First-principles data

At the GGA-PBE level, a sheet of Sn3SSe5 (remark: doubtful) shows an electron affinity (EA) of 5.22 eV.

At the GGA-PBEsol level, CaZn3O4 (R3m) (remark: doubtful) shows an average electronic part of the relative permittivity of 4.826 and a long-wavelength refractive index n∞ averaged over polarisation directions of 2.197.